Within SevenNet-l3i5+D3(BJ) (machine-learned potential), TiSnSr2O6 [Pmm2, #25] is found to have a ΔH_f of -2.77 eV/atom.
Within PBEsol, ordered ZnSe0.4Te0.6 [Cm, #8] is found to have a ΔH_f of -0.49 eV/atom.